DFT results

r2SCAN meta-GGA gives orthorhombic Ni3B (space group #63) a mean Bader effective charge Q_B of Ni of 0.06 e and a mean Bader effective charge Q_B of B of -0.17 e.
r2SCAN meta-GGA predicts that orthorhombic Sr5Pd2Ag2 (space group #64) has a resistivity–mean free path product along the worst axis of 34.7 ×10⁻¹⁶ Ω m².
r²SCAN+rVV10 shifted to the HSE06 gap predicts that triclinic C15H12Br2O3 (space group #2) has a refractive index n at 26° from [100] (λ = 589 nm) of 1.64, a refractive index at 589 nm in a direction 32° from the b axis of 1.91 and a n at 589 nm along the indicatrix axis 41° from the crystallographic c axis of 2.14.
r²SCAN+rVV10 predicts that orthorhombic HgCd3Se4 (space group #31) has a pressure derivative of the band gap of 37.8 meV/GPa, a calculated band gap volume deformation potential of -2.03 eV, a calculated logarithmic volume derivative of the minimum direct bandgap of -2.03 eV and an inverse volume compressibility of 53.7 GPa.
r²SCAN+rVV10 gives Rb2PaCl4F2 (space group C2/m) a μ_0M of 0.049 T.
r²SCAN+U+rVV10 predicts that Rb3Co2Br8 (space group R-3m) has an electronic DOS at the Fermi energy of 0.58 per eV per atom.
r²SCAN+rVV10 predicts that triclinic CaSc2I6 (space group #2) has a hole DOS effective mass of 7.6 m_e, an effective density of states in the valence band at 300 K of 5.2e+20 cm^-3 and a ΔE to next VB (same spin) of 0.11 eV.
r²SCAN+rVV10 predicts that orthorhombic InSnF3 (space group #63) has an electron effective mass along c of 0.23 m_e, a conduction-band effective mass along b of 1.6 m_e and a conduction-band effective mass along a of 3.7 m_e.
r2SCAN meta-GGA gives orthorhombic Ti3CuO (space group #63) a second-order elastic constant C44 of 84.9 GPa, a second-order elastic constant C55 of 94.8 GPa and a second-order elastic constant C66 of 110 GPa.
r2SCAN meta-GGA predicts that tetragonal La5Fe2Cu (space group #140) has an electronic DOS at the Fermi energy of 0.88 per eV per atom.
r²SCAN+rVV10 predicts that triclinic C7H8AgN5O3 (space group #2) has a silver electric field gradient (V_zz) of -16.9 ×10²¹ V/m² and an Ag-site field-gradient asymmetry parameter of 0.57.
r²SCAN+rVV10 predicts that monoclinic Ba3Ge2Bi3 (space group #12) has a resistivity–mean free path product along the worst axis of 36.0 ×10⁻¹⁶ Ω m².